First-principles data

## polar orthorhombic (Pca21) ZrO2 with Ce on 12.5% of the cation sites, clamped to the polar phase's (001) plane at 0% biaxial strain, in its own lowest orientation, one quasi-random Zr28Ce4O64 cell
r2SCAN+rVV10 results
mean Bader charge of Ce: 2.41 e
mean Bader charge of Zr: 2.69 e
mean Bader charge of O: -1.33 e